First-principles data

Calculations on Sc6Ni15Si7 (R-3m) with DFT-r2SCAN (remark: the magnetic order is undecided) yield a net moment of 0.0 μB/atom.

Calculations on cubic Ag3HfLiTe4 (#215) with HSE06 with spin-orbit coupling yield an excess of the least direct gap over the band gap by HSE06 with spin-orbit coupling of 0.42 eV and a narrowing of HSE06's band gap by spin-orbit coupling of 0.15 eV.

Calculations on CuSc15O16(SeO3)8 (P1) with DFT-r2SCAN yield a net moment of 0.0 μB/atom.

Calculations on the (01-12) face of trigonal BBiO5Si (#144) with DFT-r2SCAN yield a surface energy of 0.9 J/m2.

With DFT-r2SCAN, we obtain for hexagonal barium sulfide (#194) a shear modulus of 25 GPa and a Young's modulus of 63 GPa.

With DFT-r2SCAN, we obtain for monoclinic Ba3Bi2O8 (#15) (nonmagnetic calculation) an energy of formation of -1.9 eV/atom.

With DFT-HSE06, we obtain for orthorhombic Co2MoSi2Zr (#31) a calculated band gap of 0.0 eV.

With r²SCAN+rVV10, we obtain for BaCaLuSn2Se (Pmmn) an energy of formation of -1.2 eV/atom.

Calculations on the (10-10) face of hexagonal manganese selenide (#186) with band alignment (HSE06, as a correction to r²SCAN+rVV10) (remark: about 0.3 eV more on a face of like energy) yield a limiting barrier from CdTe by HSE06 of 0.54 eV and a barrier for electrons from CdTe by HSE06 at the most stable face of 0.54 eV.

Calculations on monoclinic O4Sr5 (#12) with r²SCAN+rVV10 yield a volume of 20 Å³/atom.

With r²SCAN+rVV10, we obtain for monoclinic Cl6InV2 (#10) a calculated band gap of 0.6 eV.

With the study of a defect (r²SCAN, against HSE06's band edges, with one trapped carrier's self-interaction removed), we obtain for the point defect As_Se in orthorhombic Be3Se4Zn (#31) a defect's formation energy in mid-gap, under the growth that favours it of 0.25 eV.

Calculations on monoclinic As5O14Sc (#4) with DFT-r2SCAN yield a bulk modulus of 55 GPa.

With DFT-r2SCAN, we obtain for tetragonal CaHo2MgSe4 (#139) a density of 6.34 g/cm³, an energy above competing phases of 96 meV/atom and a states at Fermi level of 0.35 per eV per atom.

With DFT-r2SCAN, we obtain for the (0 0 1) face of orthorhombic FeSi2Ti (#55) a surface energy of 2.0 J/m2.

Calculations on rhombohedral LuSb2Sc (#166) with r²SCAN+rVV10 yield a net moment of 0.0 μB/atom.